Simulation summary

r2SCAN run on V₆InSb in Pm-3, #200, (2 1 0) surface finished: E_surf = 1.97 J/m2
r2SCAN run on Sc₆Ni₈Ir₈Si₇ in Fm-3m, #225, (1 1 0) surface, NM calculation finished: E_surf = 1.79 J/m2